Compound  Space group  Case  Theory  Remark  Result  lab value
TiCoSi  P-62m  +2.4% uniaxial deformation along [11-20]  LDA  -  near-Fermi-level density of states (DOS, window half-width ≈ 0.2 eV) 0.796 states/eV per atom; strain energy per atom 5.935 meV per atom; tension-positive uniaxial stress 5.745 GPa  -
TaRuFe4  F-43m  -  PBEsol  -  near-Fermi-level density of states (DOS, window half-width ≈ 0.2 eV) 1.274 states/eV per atom; near-E_F spin polarization -3.98 %; maximum spin magnetic moment on a single atom 1.479 Bohr magnetons  -
VIr  I4_1/amd  -  r2SCAN-L  -  near-Fermi-level density of states (DOS, window half-width ≈ 0.2 eV) 0.979 states/eV per atom; mean Fermi velocity ⟨v_F⟩ 3.112 10⁵ m/s  -
BaAlAuGa2  Imm2  -  vdW-DF2  -  near-Fermi-level density of states (DOS, window half-width ≈ 0.2 eV) 0.445 states/eV per atom  -
Ir3Cu  R-3m  cell parameters taken from Ir3Pt  LDA  -  near-Fermi-level density of states (DOS, window half-width ≈ 0.2 eV) 0.859 states/eV per atom; mean Fermi velocity ⟨v_F⟩ 5.254 10⁵ m/s  -
ErZrTi2P2  I4mm  -  PBEsol  -  near-Fermi-level density of states (DOS, window half-width ≈ 0.2 eV) 1.796 states/eV per atom; near-E_F spin polarization -55.52 %; maximum spin magnetic moment on a single atom 2.615 Bohr magnetons  -
Al2C  P-3m1  -  LDA  -  near-Fermi-level density of states (DOS, window half-width ≈ 0.2 eV) 0.310 states/eV per atom  -
Ti5MoCo4  P4/mmm  -  r2SCAN+rVV10  -  near-Fermi-level density of states (DOS, window half-width ≈ 0.2 eV) 0.973 states/eV per atom  -
ScHfZn4  P4/mmm  -  PBEsol  -  near-Fermi-level density of states (DOS, window half-width ≈ 0.2 eV) 0.664 states/eV per atom; free-carrier plasma energy averaged over all directions 5.433 eV; intraband plasma frequency ω_p (E ∥ ab) 5.778 eV; direction-averaged ρλ 9.850 10⁻¹⁶ Ω m²; in-plane ρ_0 × λ (⊥ c) 8.775 10⁻¹⁶ Ω m²  -
TiAg2  Cmcm  -  AM05  not the ground state  near-Fermi-level density of states (DOS, window half-width ≈ 0.2 eV) 0.613 states/eV per atom; near-E_F spin polarization 8.31 %; maximum spin magnetic moment on a single atom 0.453 Bohr magnetons  -
TaPd2Al  P4/mmm  +2% biaxial strain in (001), no Poisson relaxation  MS0  -  near-Fermi-level density of states (DOS, window half-width ≈ 0.2 eV) 0.618 states/eV per atom; mean Fermi velocity ⟨v_F⟩ 5.347 10⁵ m/s; strain energy per atom 14.89 meV per atom; average in-plane stress (σ_xx + σ_yy)/2 (tensile > 0) 7.818 GPa  -
Sn2Ge3C  P3m1  -  LAK  -  near-Fermi-level density of states (DOS, window half-width ≈ 0.2 eV) 0.086 states/eV per atom  -
B2 ScPt  Pm-3m  -  LDA  -  near-Fermi-level density of states (DOS, window half-width ≈ 0.2 eV) 0.637 states/eV per atom; mean Fermi velocity ⟨v_F⟩ 6.898 10⁵ m/s; Hill shear modulus 44.86 GPa; Young's modulus (Voigt–Reuss–Hill average) 123.2 GPa; elastic stiffness c11 200.1 GPa; elastic stiffness c12 143.1 GPa  -
RuPt7  Fm-3m  -  HSE06  -  near-Fermi-level density of states (DOS, window half-width ≈ 0.2 eV) 1.315 states/eV per atom  -
NbNiCuAl  P63mc  -  LDA  -  near-Fermi-level density of states (DOS, window half-width ≈ 0.2 eV) 0.509 states/eV per atom  -
Sr2NiSi3  Pmm2  -  PBEsol  -  near-Fermi-level density of states (DOS, window half-width ≈ 0.2 eV) 0.403 states/eV per atom; Hill shear modulus 46.12 GPa; Young's modulus (Voigt–Reuss–Hill average) 113.5 GPa; free-carrier plasma energy averaged over all directions 3.349 eV; direction-averaged ρλ 22.92 10⁻¹⁶ Ω m²; Poisson's ratio ν_H in the Hill approximation 0.231  -
fluorite-type PtSn2  -  +2% biaxial strain in (111), no Poisson relaxation  r2SCAN  -  near-Fermi-level density of states (DOS, window half-width ≈ 0.2 eV) 0.335 states/eV per atom; mean Fermi velocity ⟨v_F⟩ 9.223 10⁵ m/s; strain energy per atom 12.29 meV per atom; average in-plane stress (σ_xx + σ_yy)/2 (tensile > 0) 4.222 GPa  -
InGa4PBi4  R3m  -  HSEsol  -  near-Fermi-level density of states (DOS, window half-width ≈ 0.2 eV) 0.078 states/eV per atom  -
τ-MnAl  P4/mmm  -1.6% (110) biaxial strain  r2SCAN+SOC  -  near-Fermi-level density of states (DOS, window half-width ≈ 0.2 eV) 0.500 states/eV per atom; maximum spin magnetic moment on a single atom 2.782 Bohr magnetons; largest orbital moment magnitude on any atom 0.014 Bohr magnetons  unstrained MnAl (τ, P4/mmm): ordered moment 1.94 μB (for Mn)
Al7In  Fm-3m  -  SOGGA  -  near-Fermi-level density of states (DOS, window half-width ≈ 0.2 eV) 0.419 states/eV per atom  -
Fe2CoGe  P4/mmm  -  HSE06  -  near-Fermi-level density of states (DOS, window half-width ≈ 0.2 eV) 0.268 states/eV per atom; near-E_F spin polarization -13.20 %; Hill shear modulus 71.65 GPa; Young's modulus (Voigt–Reuss–Hill average) 181.9 GPa; elastic stiffness c11 182.7 GPa; elastic stiffness c12 101.5 GPa  -
Al4Pb  I4/m  -  r2SCAN+rVV10  -  near-Fermi-level density of states (DOS, window half-width ≈ 0.2 eV) 0.422 states/eV per atom  -
CuAl2-type Ta2Ni  I4/mcm  -1% (100) biaxial strain  r2SCAN+SOC  -  near-Fermi-level density of states (DOS, window half-width ≈ 0.2 eV) 0.861 states/eV per atom; strain energy per atom 3.616 meV per atom; average in-plane stress (σ_xx + σ_yy)/2 (tensile > 0) -3.829 GPa  -
Zr2PdN  R-3m  -  PBEsol  -  near-Fermi-level density of states (DOS, window half-width ≈ 0.2 eV) 0.700 states/eV per atom; mean Fermi velocity ⟨v_F⟩ 3.145 10⁵ m/s; Hill shear modulus 57.18 GPa; Young's modulus (Voigt–Reuss–Hill average) 154.7 GPa; elastic stiffness c11 280.0 GPa; elastic stiffness c12 116.8 GPa  -
HfTiWC2  R3m  -  HSEsol  -  near-Fermi-level density of states (DOS, window half-width ≈ 0.2 eV) 0.199 states/eV per atom  -
Hf2ZrTiN4  P3m1  -  r2SCAN  -  near-Fermi-level density of states (DOS, window half-width ≈ 0.2 eV) 0.284 states/eV per atom  -
Sc2TeS  R3m  -2% biaxial strain in the (11-20) plane  PBEsol  doubtful: the average over energy may be far from the value at the Fermi level itself, and can even change the other way  near-Fermi-level density of states (DOS, window half-width ≈ 0.2 eV) 0.182 states/eV per atom  -
Mg2NiAg  P4/mmm  -  LDA  -  near-Fermi-level density of states (DOS, window half-width ≈ 0.2 eV) 0.434 states/eV per atom; mean Fermi velocity ⟨v_F⟩ 6.836 10⁵ m/s  -
NiCu  I41/amd  -  HSE06  -  near-Fermi-level density of states (DOS, window half-width ≈ 0.2 eV) 0.367 states/eV per atom; mean Fermi velocity ⟨v_F⟩ 3.547 10⁵ m/s  -
Pb2CuAuO4  P4/mmm  -  mBEEF  -  near-Fermi-level density of states (DOS, window half-width ≈ 0.2 eV) 0.449 states/eV per atom  -
CaTaIr2Al  I-4m2  -  r2SCAN  -  near-Fermi-level density of states (DOS, window half-width ≈ 0.2 eV) 0.607 states/eV per atom; free-carrier plasma energy averaged over all directions 3.655 eV; intraband plasma frequency ω_p (E ∥ ab) 3.524 eV; ω_p ∥ c 3.904 eV; direction-averaged ρλ 14.40 10⁻¹⁶ Ω m²; in-plane ρ_0 × λ (⊥ c) 15.38 10⁻¹⁶ Ω m²  -
HfMnAu4  P4/mmm  at 8 gigapascals  HSE06  -  near-Fermi-level density of states (DOS, window half-width ≈ 0.2 eV) 0.246 states/eV per atom; near-E_F spin polarization 19.32 %; maximum spin magnetic moment on a single atom 4.452 Bohr magnetons  -